First-principles data

MgZnSi2N4 [P21], +1.6% uniaxial strain along [100]; PBE+D3; electron effective mass 0.35 electron masses
Co4GeSi3 [R3], under 5 GPa; PBE+rVV10L; calculated band gap 0.0 eV